First-principles data

MgB9N (R-3m), Ge on N's site by r2SCAN, against HSE06's band edges → defect's donor level, below the conduction-band bottom 1.37 eV, defect's acceptor level, above the valence-band top 1.97 eV, defect's deepest level, from the nearer band edge 1.00 eV, peak of the defect's emission 1.42 eV, defect's classical barrier to capture 0.92 eV
Nb2MoO8 (P1), Mn-on-Nb substitution (MnNb) by r2SCAN, against HSE06's band edges → defect's donor level, below the conduction-band bottom 2.59 eV, defect's acceptor level, above the valence-band top 1.52 eV, defect's deepest level, from the nearer band edge 1.52 eV, peak of the defect's emission 0.86 eV, defect's classical barrier to capture 0.20 eV
β-cadmium diphosphide (P43212), Mg interstitial defect (Mg_{i}) by r2SCAN, against HSE06's band edges → defect's donor level, below the conduction-band bottom 0.37 eV, defect's deepest level, from the nearer band edge 0.70 eV
Y2Mo4O15 (P21/c), Ta-on-Mo substitution (TaMo) by r2SCAN, against HSE06's band edges → defect's donor level, below the conduction-band bottom 3.06 eV, defect's acceptor level, above the valence-band top 1.73 eV, defect's deepest level, from the nearer band edge 1.73 eV
monoclinic aluminum orthoniobate, Mn-on-Al substitution (MnAl) by r2SCAN, against HSE06's band edges → defect's donor level, below the conduction-band bottom 2.04 eV, defect's acceptor level, above the valence-band top 4.05 eV, defect's deepest level, from the nearer band edge 2.04 eV
AgMg2AlTe4 (I-42m), Ni-on-Al substitution (NiAl) by r2SCAN+rVV10, against HSE06's band edges → defect's donor level, below the conduction-band bottom 2.51 eV, defect's acceptor level, above the valence-band top 0.95 eV, defect's deepest level, from the nearer band edge 0.95 eV
Sn(SCN)F (Pnma), interstitial Cu by r2SCAN+rVV10, against HSE06's band edges → defect's donor level, below the conduction-band bottom 1.19 eV, defect's acceptor level, above the valence-band top 2.37 eV, defect's deepest level, from the nearer band edge 1.19 eV
strontium metagermanate (Pm-3m), W-on-Ge substitution (WGe) by a hydrogen-like model (on r2SCAN's band mass) (remark: a hydrogen-like estimate) → defect's donor level, below the conduction-band bottom 0.01 eV, defect's deepest level, from the nearer band edge 0.02 eV
Cu2GeO3 (Cc), interstitial Cu by r2SCAN, against HSE06's band edges → defect's donor level, below the conduction-band bottom 0.09 eV, defect's acceptor level, above the valence-band top 1.47 eV, defect's deepest level, from the nearer band edge 0.09 eV
Ba2Bi2O5 (P21/c), Co interstitial defect (Co_{i}) by r2SCAN, against HSE06's band edges → defect's donor level, below the conduction-band bottom 0.34 eV, defect's acceptor level, above the valence-band top 2.92 eV, defect's deepest level, from the nearer band edge 1.02 eV
Ag2In2Se3S (C2), O interstitial defect (O_{i}) by r2SCAN+rVV10, against HSE06's band edges → defect's donor level, below the conduction-band bottom 0.98 eV, defect's acceptor level, above the valence-band top 0.90 eV, defect's deepest level, from the nearer band edge 0.26 eV
Ag2CuAsO4 (P1), Pd-on-Ag substitution (PdAg) by r2SCAN, against HSE06's band edges → defect's donor level, below the conduction-band bottom 0.48 eV, defect's deepest level, from the nearer band edge 0.48 eV, defect's classical barrier to capture 0.20 eV, peak energy of the acceptor's emission 0.41 eV